DFT results

At the r²SCAN+rVV10 level, tetragonal Hf0.5Zr0.5O2 (P42/nmc) whose cation sites are 12.5% Gd and 6.25% Si and whose O sites are 3.12% vacant for charge compensation (cell and ions relaxed to zero stress, single Hf13Zr13Gd4Si2O62 SQS cell) (remark: the tetragonal cell is distorted, and is tetragonal only on average) shows an average bond length of Si of 1.659 angstrom.